First-principles data

With HSE06 on r2SCAN geometries, we obtain for an O atom (bonded to 3 Ga at 1.83 to 1.95 Å) in amorphous In-Ga-O with In:Ga = 1:5 (defect-free quenched configuration #4) (remark: such values missed their lab check; a learned potential made the glass) a ¹⁷O QCC (C_Q) of 5.58 MHz.
With r²SCAN, we obtain for the complex formed by a C atom occupying an O lattice site and a Nb atom occupying a Hf lattice site (CO–NbHf) in baddeleyite-type hafnium oxide (charge +3, on the O site with 3 Hf at 2.04 to 2.14 Å, atom: C with 2 O at 1.50 Å, 1 Nb at 2.02 Å and 2 Hf at 2.38 to 2.79 Å, part of the defect) a net Bader charge on C in the ground state of 0.13 e.
Calculations on gaseous YCl2(NiPr2) (name: dichloro(diisopropylamido)yttrium) with binary-encounter-Bethe (BEB) theory on G0W0 levels//ωB97X-D3(BJ) (remark: not checked against measurements) yield a total electron-impact ionization cross section Q_ion(70 eV) of 31.2 Å², a total electron-impact ionization cross section Q_ion(100 eV) of 30.0 Å², a total electron-impact ionization cross section Q_ion(200 eV) of 23.5 Å², a total electron-impact ionization cross section Q_ion(500 eV) of 13.6 Å² and a total electron-impact ionization cross section Q_ion(1000 eV) of 8.19 Å².
Calculations on o-HfO2 (Pca2_1) anion-doped with Se on 3.12% of the anion sublattice (free of stress, Hf32O62Se2 per cell, coherent 180° polarization switching through the tetragonal (t) phase) with r2SCAN+rVV10 (remark: not checked against measurements; the tetragonal structure is distorted) yield a ferroelectric switching barrier of 109.9 meV per formula unit, a reaction energy of polarization switching, E_final − E_initial, without dopant rearrangement of 0.0 meV per formula unit and a Ps = ΔP/2 along the c axis of 61.5 μC/cm².